Computed values

Formula; Space group; Case; Theory; Remark; m_e* [m₀]
BrH3Pb; Cmc2_1, #36; at p = 5 GPa; rVV10; -; 0.24
CdS4TiTl2; I-42m, #121; -; GLLB-SC; -; 0.37
Ac2Cl2SeTe; P-3m1, #164; -; M06-SX; -; 0.30
Zr3Si5C8; P3m1; -; PBEsol; -; 0.85
C4H14Br2CoN2O6; P2_1/c, #14; -; HISS; doubtful; 8.29
tetragonal CHN; I4mm; at 4 GPa; HSE06+D3; -; 1.21
Li2CaPbCl6; R3; -3% uniaxial strain along [0001]; PBEsol; -; 1.02
SrCa3Po4; Pm-3m; +1.5% biaxial strain in the (110) plane, other dimensions held; PBEsol; -; 0.34
C8H14O4; P1; at 1 GPa; r2SCAN+D3(BJ); doubtful; 5.91
Te2SeSO8; Cm; +1% uniaxial strain along [010], other dimensions held; PBEsol; -; 0.49
O8S2ScTl; P-3m1, #164; -; BLYP; doubtful; 1.12
As4SSc4Zn; R3m, #160; -1.5% [11-20] uniaxial strain; r²SCAN; doubtful; 3.23
BeSe (beryllium selenide); P-3m1, #164; -; r2SCAN+D3(BJ); -; 0.48
C6H4Br2S; P2_1/c, #14; at p = 1 GPa; rVV10; doubtful; 7.92
F4Tl2Zn; I4/mmm, #139; -; GLLB-SC; -; 0.53
CaMg2CdSe4; Fmmm; -; r²SCAN; -; 0.32
ScSe4Tl2Y; P2/m, #10; -; LDA (VWN); doubtful; 1.05
LiNaS4Ta2; P-3m1, #164; -; r²SCAN; -; 0.53
Ba3Se4Zn; R-3c, #167; -; HSE06; -; 0.82
I6Pb5Se2; C2/m, #12; -; rev-vdW-DF2; -; 0.46
Al3GaSe6; Cm, #8; -; GLLB-SC; doubtful; 0.45
AlGaS2Te; Pmm2; -; r2SCAN+rVV10; doubtful; 0.52
C18H16S2; P21/c; at 1.5 GPa; optB88-vdW; -; 2.51
MgPb4S5; I4, #79; -; r²SCAN; -; 0.26
monoclinic benzene (C6H6); -; at p = 0.5 GPa; rVV10; -; 1.32
N (elemental nitrogen); Immm, #71; at p = 3 GPa; rev-vdW-DF2; doubtful: two programs disagree under rev-vdW-DF2; 1.46
O2P2Se3Sr2; C2/m, #12; -; PBEsol; doubtful; 0.28
TiNBr; R-3m; -0.75% biaxial strain in the (0001) plane; r2SCAN+rVV10; -; 1.26
Cl4GeLi2; I4/mmm, #139; cell parameters taken from Li2GeBr4; r2SCAN+rVV10; -; 0.30
RbTaBr6; R-3m; on the lattice of RbTaCl6; HSE06; -; 1.10
C2H8N4O3; P21/c; at 1.5 GPa; rVV10; -; 1.64
Al5Ga3N8; C222, #21; -; r²SCAN; -; 0.35